{"formula": "silver gallium sulfide", "sg": "No. 31", "case": "(100) face, 3.9 Å thick film", "xc": "PET-OMat-S (machine-learned potential)", "specific surface energy [J m⁻²]": 0.14}
{"formula": "strontium nitride fluoride", "sg": "No. 227", "case": "(001) face, 7.9 Å thick film", "xc": "r²SCAN", "specific surface energy [J m⁻²]": 0.55}
{"formula": "IrNi5Zn6", "sg": "No. 65", "case": "(010) face, 6.1 Å thick film", "xc": "r²SCAN", "specific surface energy [J m⁻²]": 1.82}
{"formula": "MgIn8", "sg": "No. 139", "case": "(001) face, 4.9 Å thick film", "xc": "PET-OMAD-S (machine-learned potential)", "specific surface energy [J m⁻²]": 0.51}